Computed values

At the ωB97M-V/C-PCM//B3LYP-D4 level, the aqueous cleavage of the Si-O bond of SiF3-OSO2OH (a cluster model of SiO2 in sulfuric acid) by water (3 further explicit waters, in pure water, associative path) (remark: this method missed its lab check) shows a relative Gibbs energy of the post-reaction complex (25 °C, separated reactants as zero) of -47.9 kJ/mol.